a-Al₂O₃ (7.2 OH/nm²), Mo(CO)6 adsorbed on a full inhibitor layer of bis(dimethylamino)dimethylsilane (bound by SiMe2(NMe2)2 + H* → SiC4H12N* + C2H7N; 1.8 per nm²), less one molecule per cell,, 1.11 nm² supercell by transition-state theory on HSE06-D3(BJ)//r²SCAN+rVV10 (remark: not checked against measurements; one patch of a glass that a learned potential made; the slab has a lower form; with estimated vibrations) -> E_a(molecular desorption, 250 °C) in the Arrhenius rate law 0.75 eV, common logarithm of k_des in s⁻¹ for the molecularly adsorbed species leaving intact at 150 °C 7.4, common logarithm of k_des in s⁻¹ for the molecularly adsorbed species leaving intact at 250 °C 9.2, common logarithm of k_des in s⁻¹ for the molecularly adsorbed species leaving intact at 350 °C 10.3
a-HfO₂ (6.7 OH/nm²), reaction O-H* + WCl5 → O-WCl4* + HCl, supercell area 1.19 nm², p_gas = 10 Pa by transition-state theory on optB88-vdW//r²SCAN+rVV10 (remark: r2SCAN+rVV10 missed its lab check on sticking probabilities; a higher saddle may lie on the way; includes a rearrangement of the surface; one patch of a glass that a learned potential made; other bonds change too; the saddle may be that of another motion; with estimated vibrations) -> activation energy for reaction out of the adsorbed state from the Arrhenius equation at 250 °C 0.75 eV, log10 of the forward rate constant from the adsorbed state (s⁻¹) at 250 °C 4.7
polar orthorhombic Hf₀.₅Zr₀.₅O₂ (space group Pca2_1) with 3.12% of the cations replaced by Ga and 3.12% by Ta, zero pressure, single Hf₁₅Zr₁₅GaTaO₆₄ SQS realization, uniform (no nucleation or domain walls) switching via Pbcm with through-plane O displacement past the cations by r²SCAN+rVV10 (remark: this method missed its lab check; real films switch at far lower fields) -> forward intrinsic coercive field (maximum-slope estimate from the switching path) 14.4 MV/cm, homogeneous-switching coercive field from the path's steepest slope, backward 14.2 MV/cm
the aqueous reaction NH2OH + Si(OH)(OSiH3)3 → Si(ONH2)(OSiH3)3 + H2O, undissociated molecules at 1 mol/L in pure water, no explicit solvent by r²SCAN-D4/SMD//B3LYP-D4 (remark: checked against only a few measurements) -> free-energy change ΔG from reactants to products at 25 °C 11.8 kJ mol⁻¹